DFT results

We ran diffusion Monte Carlo on cohesion (with LDA's fixed nodes) on ilmenite NaSbO3 (R-3) and found that its diffusion Monte Carlo cohesive energy is 4.30 eV/atom.
When monoclinic LaCu₂Au₄ (Pc, No. 7) is calculated with r2SCAN, the net spin moment is 0.0 μB per atom.
When the (001) surface of Ag2TeS3 (Cc) is calculated with r²SCAN+rVV10, the γ_surf is 0.4 J/m^2.
When cubic Co₆IrPd (Fm3̄m, No. 225) is calculated with r2SCAN, the formation energy from the elements is 0.0 eV/atom.
We ran r²SCAN+rVV10 on β-tin (I4₁/amd, No. 141) (nonmagnetic calculation) and found that its formation energy from the elements is 0.1 eV/atom. Experiment gives Sn (grey, Fd-3m) a formation enthalpy of -2.1 kJ/mol (298 K).
We ran r²SCAN+rVV10 on monoclinic La₂Mo₂Te₅ (C2/m, No. 12) and found that its net spin moment is 0.0 μB per atom.
We ran the RPA on the volume (on r²SCAN's orbitals) on triclinic Fe₂Co₁₃ (P1̄, No. 2) and found that its equilibrium volume V0 within the random phase approximation (RPA) is 11.15 Å3/atom.
We ran constrained RPA (on r²SCAN's bands without spin) on rhombohedral LiTcO₃ (R3c, No. 161) and found that its intra-atomic exchange parameter J_cRPA for the frontier d states is 0.27 eV, its ratio of the intersite electron-transfer energy cost to the hopping-induced orbital broadening is 0.68, its cRPA U/W ratio of the frontier d bands is 0.78 and its constrained-RPA on-site interaction U for the frontier d manifold is 2.4 eV.
When NaTlMgTiNbTe5 (Pm) is calculated with r2SCAN, the formation energy from the elements is -0.7 eV/atom.
We ran r²SCAN+rVV10 on rhombohedral CuAu₂TiSe₄ (R3̄m, No. 166) (remark: the magnetic order is undecided) and found that its max. atomic moment is 0.33 Bohr magnetons, its net magnetization is 0.02 T, its unsigned degree of spin polarisation at EF is 24 % and its magnetic energy difference ΔE = E_other − EFM (lowest-energy other order) is 0.0 meV per magnetic atom.
We ran r²SCAN+rVV10 on Mn3InGaAs4 (P3m1) and found that its formation energy with respect to competing phases is 48 meV per atom.
We ran r²SCAN+rVV10 on triclinic Bi₂CuInO₆ (P1̄, No. 2) and found that its mass density is 8.77 g/cm^3 and its cohesive energy per atom is 4.16 eV/atom.